{"compound": "SrMgNiH₄", "space_group": "P2₁3, no. 198", "system": "hole transport", "method": "r2SCAN + spin-orbit coupling", "thermoelectric power at 300 K and a carrier density of 1e+18 cm⁻³ [uV/K]": 752, "thermoelectric power at 300 K and a carrier density of 1e+19 cm⁻³ [uV/K]": 554, "thermoelectric power at 300 K and a carrier density of 1e+20 cm⁻³ [uV/K]": 356, "thermoelectric power at 300 K and a carrier density of 1e+21 cm⁻³ [uV/K]": 162}
{"compound": "barbosalite (Fe₃(PO₄)₂(OH)₂)", "system": "for T = 300 K", "method": "r2SCAN+U", "frequency below which phonons contribute 50% of κL in 100 nm grains [cm^-1]": 80, "frequency below which phonons contribute 90% of κL in 100 nm grains [cm^-1]": 205}
{"compound": "perovskite LuGaO₃", "space_group": "Pnma, no. 62", "method": "r²SCAN", "volume per atom [Å3/atom]": 11}
{"compound": "Ag₂In₂Te₃Se", "space_group": "C2, no. 5", "system": "hole transport", "method": "HSE06 + spin-orbit coupling", "thermoelectric power at 600 K and a carrier density of 1e+18 cm⁻³ [uV/K]": 550, "thermoelectric power at 600 K and a carrier density of 1e+19 cm⁻³ [uV/K]": 356, "thermoelectric power at 600 K and a carrier density of 1e+20 cm⁻³ [uV/K]": 180, "thermoelectric power at 600 K and a carrier density of 1e+21 cm⁻³ [uV/K]": 65}